According to DFT (PBEsol), the band of the O-H stretch of weakly hydrogen-bonded OH bonded to Hf and Si (one mode per cell) at the reacting site after the step Hf-O-H* + AlMe3 → Hf-O-AlMe2* + CH4 (earlier: HfCl4 binds at O-H and loses Cl as HCl, then H2O replaces the grafted group's Cl with OH, releasing HCl (three times)) on SiO2(101) (α-cristobalite, 4.9 single silanols/nm²) (1.6 nm² supercell) (remark: not checked against measurements; the product may have lower forms; rough, from few k-points) has an infrared intensity (per cell, summed over both in-plane directions) of 1800 km/mol.